Calculations on SrIrCuO5 in C2/c with HSE06 yield a N(E) within ~0.4 eV of E<sub>F</sub> of 0.037 states/eV per atom, a spin polarization near the Fermi level of -21.84 % and a max. atomic spin moment m<sub>s</sub> of 0.720 Bohr magnetons.
With HSE06, we obtain for gold copper germanide (Au<sub>8</sub>CuGe<sub>2</sub>) in C2/m, #12 a N(E) within ~0.4 eV of E<sub>F</sub> of 0.252 states/eV per atom.
Calculations on the (100) surface of strontium gold phosphide (SrAuP) in I4<sub>1</sub>md, #109 (film 10.7 angstroms in thickness) with r²SCAN yield a N(E) within ~0.2 eV of E<sub>F</sub> of 0.230 states/eV per atom.
Calculations on hexagonal diamond Si(10-11) surface in P6<sub>3</sub>/mmc, #194 (4.4 Å film with H-terminated surfaces) with TASK yield a calculated direct gap E<sub>g</sub>,dir of 2.589 eV. When bulk Si (Fd-3m) is measured, the smallest direct gap is 3.4 eV (300 K).
Calculations on ilmenite-type MgSnO3 in R-3 with PBEsol yield a C<sub>44</sub> of 72.24 GPa, a Hill-averaged Poisson ratio of 0.280, an aggregate compressional wave velocity V<sub>P</sub> of 6.783 km s⁻¹, a polycrystalline shear wave velocity of 3.751 km s⁻¹ and a Debye temperature from elastic wave velocities of 553.8 K.
Calculations on the (10-10) surface of Sc2SiTe in R-3m (3.4 Å film) with HSE06 yield a calculated energy band gap of 0.00 eV.
With PBEsol, we obtain for titanium molybdenum tungsten silicide (Ti<sub>6</sub>MoWSi<sub>8</sub>) in Cmmm, #65 a N(E) within ~0.4 eV of E<sub>F</sub> of 0.605 states/eV per atom and a mixing energy relative to Ti<sub>3</sub>MoSi<sub>4</sub> and Ti<sub>3</sub>WSi<sub>4</sub> in the Pmmm structure of -0.469 meV per atom.
Calculations on a Ga<sub>Ge</sub> center in Ge<sub>2</sub>SiN<sub>4</sub> in I4<sub>1</sub>/amd, #141 (substituted fraction x = 1/8) with MACE-MPA-0 (machine-learned potential) yield a substitutional energy of -0.56 eV.